Computed values

We ran r²SCAN+rVV10 on Al0.78B0.1Li0.07Si0.05O1.455 glass (remark: a learned potential made the glass) and found that its k_min(300 K) in the Cahill-Pohl model is 1.4 W m-1 K-1, its κ_min (Cahill-Pohl, high-T limit) is 1.8 W m-1 K-1, its longitudinal speed of sound is 7.47 km/s and its S-wave velocity is 4.22 km/s. When Zn0.42Ge0.25In0.17Al0.16O1.415 glass is calculated with r²SCAN+rVV10 (remark: a learned potential made the glass), the k_min(300 K) in the Cahill-Pohl model is 0.96 W m-1 K-1, the κ_min (Cahill-Pohl, high-T limit) is 1.1 W m-1 K-1, the longitudinal speed of sound is 5.16 km/s and the S-wave velocity is 2.62 km/s. We ran r²SCAN+rVV10 on Al0.57Si0.36Y0.07O1.68 glass (remark: a learned potential made the glass) and found that its k_min(300 K) in the Cahill-Pohl model is 1.2 W m-1 K-1, its κ_min (Cahill-Pohl, high-T limit) is 1.5 W m-1 K-1, its longitudinal speed of sound is 6.74 km/s and its S-wave velocity is 3.76 km/s. When Si0.67N0.33 glass (ρ = 2.723 g/cm³) is calculated with r²SCAN+rVV10 (remark: a learned potential made the glass), the k_min(300 K) in the Cahill-Pohl model is 1.3 W m-1 K-1, the κ_min (Cahill-Pohl, high-T limit) is 1.7 W m-1 K-1, the longitudinal speed of sound is 8.65 km/s and the S-wave velocity is 4.92 km/s.